Calculated properties

Ga2Ni2La3 (space group No. 57) | r2SCAN | states at the Fermi level per eV per atom of its element (La 5d): 0.72 | states at the Fermi level per eV per atom of its element (La 4f): 0.090 | states at the Fermi level per eV per atom of its element (Ni 3d): 0.41 | states at the Fermi level per eV per atom of its element (Ga 4s): 0.020 | states at the Fermi level per eV per atom of its element (Ga 4p): 0.47